[RPBE//rev-vdW-DF2] CH₃CCCHCCHCH adsorbed on CoSi₂(110) exposing both Co and Si atoms (remark: the same calculation in rev-vdW-DF2 missed its lab check): energy of formation from CH₄(g) and H₂(g) = 9.16 eV
[HISS] N vacancy near the interface of SiO₂ on the polar faces of Al₀.₂₅Ga₀.₇₅N, 3.2 Å into the Al0.25Ga0.75N from interface 2, the N face, (000-1), of Al0.25Ga0.75N against SiO2, at a site bonded to 2 Al + 2 Ga, Fermi level at the VBM of Al0.25Ga0.75N, against N2 molecules (remark: one site in one model; includes a wider rearrangement of the stack; not converged with the cell's size; not checked against measurements): formation energy of the defect with charge q = +1 = 0.75 eV, formation energy of the defect with charge q = 0 = 4.86 eV
[r2SCAN+rVV10//rev-vdW-DF2] atomic H adsorbed on Ru/Si-terminated CsCl-type RuSi(110) precovered with 16.5 Ru per nm², slab area 0.97 × 10⁻¹⁴ cm² per cell (remark: the same calculation in rev-vdW-DF2 missed its lab check on clean surfaces; the program warned about an electronic state): formation energy referenced to gas-phase H₂ = -1.09 eV, change in adsorption energy relative to the clean surface (positive = weaker binding) = -0.81 eV
[HISS] interstitial H near the interface of HfO2/SiO2 on Si0.75Ge0.25(001) strained to Si, 0.3 Å into the amorphous SiO2 from interface 4, the lower (001) face of Si0.75Ge0.25 against SiO2, bonded to 1 O at charge +1, bonded to 1 Si at charge -1, Fermi level at the VBM of Si0.75Ge0.25, against H2 molecules (remark: one site in one model; its depth differs with its charge; not checked against measurements): formation energy of the defect with charge q = +1 = 0.03 eV
[rev-vdW-DF2] CH₂C(O)CCHC on the (100) surface of iridium (remark: this method missed its lab check): reaction energy to form it from the gases CH₄, H₂O and H₂ = 4.74 eV
[HISS] O interstitial near the interface of SiO₂ on both c-plane faces of 4H-SiC (model no. 3), 1.0 Å into the amorphous SiO2 from interface 1, the Si face, (0001), of 4H-SiC against SiO2, bonded to 2 Si at charge 0, bonded to 2 Si at charge -2, Fermi level at the VBM of 4H-SiC, against O2 molecules (remark: one site in one model; its rebonding leaves an atom further out short of a bond; the defect moves or rebonds away from this site; not checked against measurements): formation energy of the defect with charge q = -1 = 0.74 eV
[rev-vdW-DF2] SiH2CH3 adsorbed on Si-terminated MnP-type RhSi(011) (axes b < a < c) precovered with 8.8 CH3 per nm², slab area 1.58 × 10⁻¹⁴ cm² per cell (remark: this method missed its lab check on clean surfaces; the layer rearranges into a lower form than its reference; the search may have missed a lower arrangement of the layer): reaction energy to form it from the gases CH₄, SiH₄ and H₂ = -0.11 eV, change in adsorption energy relative to the clean surface (positive = weaker binding) = 0.92 eV
[HISS] interstitial H near the interface of amorphous HfO2 on monolayer WS2, 6.0 Å into the amorphous HfO2 from interface 1, bonded to 1 O at charge +1, bonded to 2 Hf at charge -1, Fermi level at the VBM of monolayer WS2, against H2 molecules (remark: one site in one model; not checked against measurements): formation energy of the defect with charge q = 0 = 2.60 eV, formation energy of the defect with charge q = -1 = 3.63 eV
[DFT-r2SCAN] interstitial O near the interface of amorphous SiO2 on amorphous InGaZnO4 (model 2), 4.0 Å into the amorphous InGaZnO4 from interface 2, bonded to 2 In + 1 Zn at charge +1, bonded to 2 In + 1 Zn at charge -2, Fermi level at the VBM of amorphous InGaZnO4, against O2 molecules (remark: one site in one model; the defect moves or rebonds away from this site; not converged with the cell's size; not checked against measurements): formation energy of the defect with charge q = -2 = 2.21 eV
[r2SCAN+rVV10//rev-vdW-DF2] CHC on the (100) surface of rhodium (remark: the same calculation in rev-vdW-DF2 missed its lab check): energy of formation from CH₄(g) and H₂(g) = 1.89 eV
[r2SCAN+rVV10//rev-vdW-DF2] COOH adsorbed on Si/Ti-terminated C54-TiSi2(131) (axes a < b < c) (remark: the same calculation in rev-vdW-DF2 missed its lab check): reaction energy to form it from the gases H₂O, CH₄ and H₂ = 0.78 eV
[DFT-HSE06] V_O near the interfaces of a HfO₂/SiO₂ bilayer on Si(001), 0.9 Å into the amorphous HfO2 from interface 3, the second interface of SiO2 with HfO2, at a site bonded to 2 Hf + 1 Si, Fermi level at the VBM of Si, against O2 molecules (remark: one site in one model; not checked against measurements): formation energy of the defect with charge q = +1 = 6.28 eV, formation energy of the defect with charge q = 0 = 5.99 eV
[HISS] germanium vacancy (V_Ge) in the vicinity of the Ge(001)-SiO₂ interface, on the Ge side, 3.4 Å from interface 1, site with 4 Ge nearest neighbors, Fermi level at the Ge valence band maximum, Ge reservoir (remark: one site in one model; not converged with the cell's size; not checked against measurements): formation energy of the defect with charge q = +1 = 4.05 eV, formation energy of the defect with charge q = -1 = 4.07 eV, formation energy of the defect with charge q = -2 = 4.46 eV, formation energy of the defect with charge q = -3 = 5.42 eV
[rev-vdW-DF2] CH₃O adsorbed on Ru(10-15) with an O precoverage of 8.9 nm⁻², slab area 1.35 × 10⁻¹⁴ cm² per cell (remark: this method missed its lab check on clean surfaces; the layer rearranges into a higher form than its reference, and a lower one may exist; the search may have missed a lower arrangement of the layer): reaction energy to form it from the gases CH₄, H₂O and H₂ = 0.55 eV, change in adsorption energy relative to the clean surface (positive = weaker binding) = 0.58 eV
[HISS] near-interface In_P in the Al₂O₃/In-terminated InP(001) system, 4.7 Å into the InP from interface 2, the lower cation-terminated (001) face of InP against Al2O3, at a site bonded to 4 In, Fermi level at the VBM of InP, against tetragonal In and black P (remark: one site in one model; a hybrid's energy for a metal is a doubtful reference; not checked against measurements): formation energy of the defect with charge q = +2 = 1.50 eV, formation energy of the defect with charge q = +1 = 2.23 eV, formation energy of the defect with charge q = 0 = 2.86 eV, formation energy of the defect with charge q = -1 = 3.95 eV, formation energy of the defect with charge q = -2 = 5.54 eV
[DFT-r2SCAN] V_Al near the interface of coherently strained Al₀.₂₅Ga₀.₇₅N on GaN(0001), 3.5 Å into the Al0.25Ga0.75N from interface 2, the N face, (000-1), of GaN against Al0.25Ga0.75N, at a site bonded to 4 N, Fermi level at the VBM of GaN, against fcc Al (remark: one site in one model; a broken-symmetry spin state; not checked against measurements): formation energy of the defect with charge q = +1 = 9.37 eV